DFT results

| Crystal | Space group | Method | Volume [Å³/atom] |
|---|---|---|---|
| K2LiP | Cmcm, orthorhombic | MS1 | 28.0 |